Calculated properties

compound, system, method, remark, shortest bond from adsorbate Ru to surface W [Å], shortest bond from adsorbate C to surface W [Å], shortest bond from adsorbate O to surface W [Å], largest-magnitude change in Ru-O bond length on adsorption (signed) [Å], largest-magnitude change in C-O bond length on adsorption (signed) [Å], largest C-C bond length change upon adsorption [Å]
Ru(acac)3 adsorbed on bare W(110), "coverage 0.67 per nm², intact", r2SCAN+rVV10, "partly dissociated, with a bond stretched by over 18%; at best metastable, as a reacted form is lower in r2SCAN+rVV10", 2.65, 2.12, 2.06, 0.991, 0.161, 0.082